DFT results

r²SCAN+rVV10 run on hydroxylated α-Al2O3(1-102), with 4.1 terminal OH and 4.1 bridging OH per nm², band of the symmetric Si-C stretch of CH3 bonded to Si (one mode per cell) at the reacting site after the step O-H* + SiMe3(NMe2) → O-SiMe3* + HNMe2, 1.2 nm² cell (remark: the product may have lower forms) finished: mean length of the bonds involved in the stretch = 1.867 Å, Cartesian interatomic force constant along the bond = 14.8 eV/Å², weight of the assigned motion in the band = 70 %
r²SCAN+rVV10 run on amorphous SiO2 with 4.1 OH/nm², band of the O-H stretch of hydrogen-bonded OH bonded to Si (mixed with the O-H stretch of weakly hydrogen-bonded OH bonded to Si; the higher in wavenumber of 2 such; one mode per cell) at the reacting site before the step O-H* + O-Si(nPr)Cl2* → (O)2Si(nPr)Cl* + HCl (earlier: Si(nPr)Cl3 binds at O-H and loses Cl as HCl), cell covering 1.5 square nanometres (remark: one small patch, and a learned potential made the glass) finished: mean length of the bonds involved in the stretch = 0.966 Å, Cartesian interatomic force constant along the bond = 47.4 eV/Å², H-bond contact distance between H and O = 2.16 Å
r²SCAN+rVV10 run on Ru(0001), with a quarter layer of O in hcp hollows (2×2), band of the antisymmetric Ru-O stretch of O bonded to Al and three Ru (one mode per cell) at the reacting site after the step AlMe3 → AlMe2* + Me*, 1.0 nm² cell (remark: the product may have lower forms) finished: mean length of the bonds involved in the stretch = 2.125 Å, Cartesian interatomic force constant along the bond = 5.3 eV/Å²
GGA-PBEsol run on β-Si3N4(0001) with surface densities of 6.0 nm⁻² for NH2 and 6.0 nm⁻² for NH, band of the symmetric N-H stretch of weakly hydrogen-bonded NH2 bonded to Si (one mode per cell) at the reacting site after the step N-H* + Hf(NMe2)4 → N-Hf(NMe2)3* + HNMe2, cell covering 1.5 square nanometres (remark: the product may have lower forms) finished: mean length of the bonds involved in the stretch = 1.022 Å
GGA-PBEsol run on clean Si(001)-(2×1) surface, band of the antisymmetric Ge-H stretch of GeH2 bonded to Ge (mixed with the antisymmetric Ge-H stretch of GeH2 bonded to two Ge; one mode per cell) at the reacting site after the step Ge2H6(g) → Ge2H5* + H* (at the two atoms of one dimer (bare Ge and bare Ge)), cell covering 2.4 square nanometres (remark: the product may have lower forms) finished: mean length of the bonds involved in the stretch = 1.542 Å